Calculated properties

Within r2SCAN+rVV10, monoclinic C7H16ClNO4 (space group No. 4) is found to have an elastic tensor component C11 of 44.4 GPa, an elastic tensor component C12 of 18.2 GPa, an elastic tensor component C13 of 21.7 GPa, an elastic tensor component C22 of 24.3 GPa, an elastic tensor component C23 of 11.6 GPa and an elastic tensor component C33 of 26.8 GPa.
orthorhombic Hf2N4YZr (space group No. 74) was studied in r2SCAN, where its 2p-projected electron count per N site in the occupied bands equals 4.1 and its mean energy of the filled nitrogen 2p states measured from the Fermi level equals -5.19 eV.